| compound | space group | case | theory | remark | result |
|---|---|---|---|---|---|
| hexagonal WC | P-6m2, #187 | free-standing (11-20) nanofilm (thickness 1.75 nm), 12-layer slab at 300 K, current in the [1-100] direction | PBEsol on rescaled r2SCAN geometries | not checked against measurements; functionals differ widely on its moments | ballistic conductance per width 6.48 G₀/nm; ballistic conductance per cross-sectional area 0.288 ×10¹⁵ S/m²; ratio to the bulk's ballistic conductance per area 0.951; ratio to the bulk's conductivity (at the same constant relaxation time) 0.667 |
| cubic Ir | Fm-3m, #225 | free-standing (111) nanofilm (thickness 0.89 nm), 4-layer slab at 300 K, current in the [10-1] direction | PBEsol + non-self-consistent spin-orbit coupling on rescaled r2SCAN geometries | not checked against measurements | ballistic conductance per width (Fermi level shifted by -0.2 eV) 19.6 G₀/nm; ballistic conductance per width (Fermi level shifted by -0.1 eV) 18.7 G₀/nm; ballistic conductance per width (Fermi level shifted by +0.1 eV) 17.5 G₀/nm; ballistic conductance per width (Fermi level shifted by +0.2 eV) 18.0 G₀/nm |
| cubic Nb | Im-3m, #229 | free-standing (100) nanofilm (thickness 1.83 nm), 11-layer slab at 300 K, current in the [001] direction | RPBE on rescaled r2SCAN geometries | not checked against measurements | ballistic conductance per width (Fermi level shifted by -0.2 eV) 35.5 G₀/nm; ballistic conductance per width (Fermi level shifted by -0.1 eV) 32.7 G₀/nm; ballistic conductance per width (Fermi level shifted by +0.1 eV) 24.6 G₀/nm; ballistic conductance per width (Fermi level shifted by +0.2 eV) 21.7 G₀/nm |
| hexagonal MoP | P-6m2, #187 | free-standing (11-20) nanofilm (thickness 1.78 nm), 11-layer slab at 300 K, current in the [1-100] direction | RPBE on rescaled r2SCAN geometries | not checked against measurements; functionals differ widely on its moments | ballistic conductance per width 8.27 G₀/nm; ballistic conductance per cross-sectional area 0.358 ×10¹⁵ S/m²; ratio to the bulk's ballistic conductance per area 0.599; ratio to the bulk's conductivity (at the same constant relaxation time) 0.264 |